Computed values

Ca4Te3S (P2/c); r2SCAN+rVV10; incompressibility 46 GPa
tetragonal UPd2S4 (I4_1/a, #88); r2SCAN meta-GGA; C11 123 GPa; C12 74.9 GPa; C13 73.0 GPa; C33 214 GPa; C44 21.7 GPa; C66 27.9 GPa